Simulation summary

r²SCAN+rVV10 predicts that the etch step *Mo + *I → MoI(g) (the Mo is an adatom, and takes I from the terrace) on Mo(110) with 0.9×10¹⁴ cm⁻² I adsorbed on the terrace (1.12 nm² cell) (remark: not checked against measurements) has an activation barrier of 0.29 eV and a barrier for the reverse step, starting from the adsorbed products of 0.14 eV.